Computed values

[HSE06 + SOC] amorphous Ti0.50(Si,Ge)0.50 contact to Si0.5Ge0.5 (sample 3) with one Ge atom in the film (site 3, coordinated to 5 Ti and 2 Ge) replaced by B: segregation energy from the bulk = -0.23 eV, shift of the electron barrier = -0.05 eV
[HSE06 + SOC] Si0.5Ge0.5 contacted by amorphous Ti0.50(Si,Ge)0.50 (sample 9) with As in place of Ge at site 3 of plane 5 (neighboring atoms: 3 Ge, 1 Si): segregation energy from the bulk = -0.34 eV, shift of the electron barrier = -0.920 eV
[HSE06 + SOC] B for Si in plane 5 (site 4, with 4 Si as neighbours) at a contact of amorphous Ti0.33Si0.67 on Si, sample 4: segregation energy from the bulk = -0.18 eV, shift of the electron barrier = 1.29 eV
[HSE06 + SOC] Sb_Si defect at film site 1 of Si/a-Ti0.50Si0.50 interface sample 10 (coordination environment: 1 Ti, 3 Si): segregation energy from the bulk = -0.73 eV, shift of the electron barrier = -0.140 eV
[HSE06 + SOC] S for Si in the film (site 8, with 5 Ti and 3 Si as neighbours) at a contact of amorphous Ti0.50Si0.50 on Si, wide sample 9: segregation energy from the bulk = -2.26 eV, shift of the electron barrier = -0.004 eV
[HSE06 + SOC] a-Ti0.50Ge0.50/Ge interface model 1 with As_Ge in plane 2 (site 2, 4 Ge in the first shell): segregation energy from the bulk = -0.68 eV, shift of the electron barrier = -0.226 eV
[r²SCAN (VASP, relaxed, k points: 4)] As for Si in plane 4 (site 1, with 4 Si as neighbours) at a contact of amorphous Ti0.50Si0.50 on Si, sample 14: segregation energy from the bulk = -0.43 eV, shift of the electron barrier = -0.247 eV, volume added by the dopant = -7.73 Å³
[r²SCAN (VASP, unrelaxed, k points: 2, spin: False)] As_Si defect at film site 2 of Si/a-Co0.50Si0.50 interface sample 1 (coordination environment: 4 Co, 2 Si): segregation energy from the bulk = -0.21 eV, shift of the electron barrier = -0.04 eV
[HSE06 (VASP, unrelaxed)] Al dopant occupying Si site 1 in plane 1 of an amorphous Ti0.50Si0.50 contact to Si (1 Ti and 4 Si nearest neighbors, sample 23): segregation energy from the bulk = -1.13 eV, shift of the electron barrier = 0.258 eV
[HSE06 + SOC] B_Ge defect at film site 5 of Ge/a-Ti0.50Ge0.50 interface sample 3 (coordination environment: 5 Ti, 3 Ge): segregation energy from the bulk = 0.34 eV, shift of the electron barrier = 0.027 eV